KAlGeO$_4$ (space group I-4)
functional: r2SCAN
min. optical phonon freq. at Γ (imag. as negative): 103.7 cm-1
direction-averaged optical dielectric constant: 2.421
polarization-averaged long-wavelength refractive index: 1.556
birefringence (n$_e$ − n$_o$): -0.008

TiPt$_2$S$_3$Se$_3$ (space group Cm)
functional: rVV10
min. optical phonon freq. at Γ (imag. as negative): 24.78 cm-1

CrB-type VB
functional: vdW-DF3-opt2
DOS near E$_F$ (about ±0.2 eV): 0.307 states/eV per atom
average band velocity magnitude at E$_F$: 3.986 10⁵ m/s

Sr$_2$ZnTe$_2$F$_2$ (space group P-4m2), +1.2% equibiaxial strain in (100)
functional: TM
remark: doubtful: the cell may not be fully relaxed
computed band gap: 1.8 eV